When substitutional Be on the Cu site in B2 PdCu (sublattice concentration 1/16) is calculated with PET-MAD-S 1.6 (machine-learned potential), the substitution energy is -1.01 eV.

When substitutional Zr on the Y site in orthorhombic Y2CuO4 (space group Cmce) (sublattice concentration 1/8) is calculated with rev-vdW-DF2 (remark: doubtful: it includes the strain energy of another functional's geometry), the substitution energy is -0.99 eV.

We ran r²SCAN+rVV10 on substitutional Hf on the Pb site in tetragonal lead titanate (space group P4mm) (sublattice concentration 1/8) and found that its substitution energy is -2.47 eV.

We ran PET-MAD-S 1.6 (machine-learned potential) on substitutional Nb on the Ta site in tetragonal TaVW4Mo2 (space group P-4m2) (sublattice concentration 1/4) and found that its substitution energy is 0.14 eV.